Simulation summary

NbRu3Ge2 (P4/mmm), (110) surface, 4.2 Å film; r2SCAN+D3(BJ)+SOC; E<sub>vac</sub> − E<sub>F</sub>: 4.61 eV